Computed values

compound; space group; case; functional; remark; result
RbMoS2O8; P-3; -; r2SCAN + SOC; -; "magnetocrystalline anisotropy K -0.17 MJ/m³; magnetic anisotropy energy (MAE) -0.18 meV per magnetic atom"
Ca-Ir-In compound CaIrIn4; Pmma; -; HSE06 + SOC; -; "Seebeck tensor component S_aa at 900 K without doping 6 μV/K; b-axis Seebeck coefficient α_b (undoped, T = 600 K) 4 μV/K; b-axis Seebeck coefficient α_b (undoped, T = 900 K) 6 μV/K"
Fe-Co-Ni compound FeCo2Ni; P4/mmm; -; r2SCAN + SOC; -; "orbital magnetic moment of iron with spins along c 0.046 Bohr magnetons; Fe orbital magnetic moment (spin quantization axis along a) 0.053 Bohr magnetons"
Ga2CuAsS2; I-4m2; substitutional cobalt impurity at the copper site (Co_Cu); HSE06; -; "(+1/0) donor level above the valence band 1.01 eV; (+1/0) donor level below the conduction band 0.16 eV"
thallium calcium iron bromide TlCaFe2Br8; P1; -; HSE06; -; "max. abs. magnetic moment per Fe atom (within atomic spheres) 3.92 Bohr magnetons; max. abs. magnetic moment per Br atom (within atomic spheres) 0.17 Bohr magnetons"
ordered AuIn1.5Ga0.5; P-4m2; 197Au Mössbauer spectroscopy; r2SCAN; -; Au Mössbauer ΔE_Q -0.06 mm/s
Sr-Au-In compound Sr3Au2In7; R-3m; 197Au Mössbauer spectroscopy; r2SCAN; -; "Au Mössbauer ΔE_Q -1.08 mm/s; zz component of the Au electric-field-gradient tensor in its principal axis system -10.2 ×10²¹ V/m²; Au quadrupolar asymmetry parameter η_Q 0.00"
BaZrO3; R-3c; Nb on Zr's site, in the growth that favours it most; r2SCAN with HSE06 band edges; further charges may be stable; defect formation energy E^f for a mid-gap Fermi level -1.40 eV
rhodium vanadium oxide RhV3O9; C2/c; -; r2SCAN; -; effective mass of the electron polaron 1.7 m_0
Fe-Rh-Ir compound Fe2Rh3Ir3; Pmmm; -; r2SCAN + SOC; -; orbital magnetic moment of iron with spins along c 0.073 Bohr magnetons
barium tin phosphide Ba3SnP3; P2_1/c; holes; r2SCAN + SOC; The undoped crystal's own electrons and holes change the coefficient by 10 μV/K or more up to 10¹⁸ per cm³ at 900 K, and the second set's often at heavier doping and lower temperature too. Those values hang on the gap, and on giving electrons and holes the same relaxation time. r2SCAN usually makes a gap too narrow. HSE06 gives these bands a gap of 1.37 eV; Seebeck coefficient at 300 K and a carrier concentration of 1e+21 cm⁻³ 29 μV/K
Sr-Ca-Zn compound Sr2Ca3Zn2; C2/m; -; r2SCAN; -; "zz component of the Sr electric-field-gradient tensor in its principal axis system 2.77 ×10²¹ V/m²; Sr quadrupolar asymmetry parameter η_Q 0.64; magnitude of C_Q(Sr) 20.4 MHz; highest ν_NQR(Sr) 3.29 MHz; zz component of the Zn electric-field-gradient tensor in its principal axis system -1.96 ×10²¹ V/m²; Zn quadrupolar asymmetry parameter η_Q 0.34"
film of niobium phosphide (001) (I4_1md) on diplatinum silicide (101) (I4/mmm); -; -; r2SCAN+rVV10; the work of separation and contact potential missed their lab checks; "ideal work of separation (W_sep) 2.39 J/m2; Φ(film) − Φ(substrate) -0.40 eV"
Ca5Au2Cd; I4/mcm; 197Au Mössbauer spectrum; r2SCAN; -; "Au Mössbauer ΔE_Q -1.13 mm/s; zz component of the Au electric-field-gradient tensor in its principal axis system -10.7 ×10²¹ V/m²; Au quadrupolar asymmetry parameter η_Q 0.07"
Ca-Pd-Au compound Ca8Pd2Au; Cm; -; r2SCAN; -; "magnitude of C_Q(Au) 95.2 MHz; highest ν_NQR(Au) 50.0 MHz"
La2PtCuAu; P21/m; -; r2SCAN; -; "zz component of the Au electric-field-gradient tensor in its principal axis system -19.6 ×10²¹ V/m²; Au quadrupolar asymmetry parameter η_Q 0.95; magnitude of C_Q(Au) 259 MHz; highest ν_NQR(Au) 148 MHz"